Within r2SCAN meta-GGA, NbVCo2 [P4/mmm] is found to have an energy of formation of -0.12 eV/atom.

Ca4PtZn3 [Pmm2] was studied in r2SCAN meta-GGA, where its energy of formation equals -0.48 eV/atom.

ordered Zr0.5Ti0.5Nb [P4mm] was studied in r2SCAN meta-GGA, where its energy of formation equals 0.05 eV/atom.

Within r2SCAN meta-GGA, Ba3Si2 [P43212] is found to have an energy of formation of -0.48 eV/atom.

FePd6Pt [P4/mmm] was studied in r2SCAN meta-GGA, where its energy of formation equals -0.10 eV/atom.

Within r2SCAN+rVV10, Ac2NCl3 [Ibam] is found to have an energy of formation of -2.60 eV/atom.

TbH2Br [R-3m] was studied in r2SCAN+rVV10, where its energy of formation equals -1.28 eV/atom.

Cs4US4 [I-42m] was studied in r2SCAN+rVV10, where its energy of formation equals -1.47 eV/atom.

Ag4In2Ga5 [Immm] was studied in r2SCAN meta-GGA, where its energy of formation equals 0.06 eV/atom.

Within r2SCAN+rVV10, BaSrAs [P2_1/m] is found to have an energy of formation of -1.06 eV/atom.

Mn2PaNbO8 [P1] was studied in r2SCAN+U, where its energy of formation equals -2.81 eV/atom.

Rb5KF6 [C2/m] was studied in r2SCAN meta-GGA, where its energy of formation equals -2.88 eV/atom.

Within r2SCAN+rVV10, C17H18N2OS [P-1] is found to have an energy of formation of -0.11 eV/atom.

Within r2SCAN meta-GGA, La2MnIr3Sb4 [P-4m2] is found to have an energy of formation of -0.76 eV/atom.

Within r2SCAN meta-GGA, Ca5Ag2Si2 [Cmce] is found to have an energy of formation of -0.39 eV/atom.

Within r2SCAN meta-GGA, YSc2ZnN [P4/mmm] is found to have an energy of formation of -1.01 eV/atom.